{"compound": "Sc3Hf2AlRh6", "space_group": "Immm", "system": "under biaxial strain of -2.4% in the (010) plane", "method": "MACE-MPA-0 (machine-learned potential)", "volume [A^3/atom]": 16}
{"compound": "Ca2MgPAs", "space_group": "Cmc2_1", "method": "DFT-PBEsol", "volume [A^3/atom]": 24}
{"compound": "ZrNiAl-type LaPdSn", "method": "DFT-HSE06", "volume [A^3/atom]": 24}
{"compound": "Cs2SCl4Br2", "space_group": "I4/mmm", "method": "WC", "volume [A^3/atom]": 30}